compound & system & method & remark & harmonic frequency [1/cm] \\
\hline
α-cristobalite SiO2(101) with a single-silanol density of 4.9 nm⁻² & band of the Si-O stretch of OH bonded to Si (mixed with the motion of the slab's own bonds; one mode per cell) at the reacting site after the step O-HfCl3* + H2 → O-HfHCl2* + HCl (earlier: HfCl4 binds at O-H and loses Cl as HCl), 1.6 nm² cell & rev-vdW-DF2 & such values missed their lab check in r2SCAN+rVV10; the product may have lower forms & 898 \\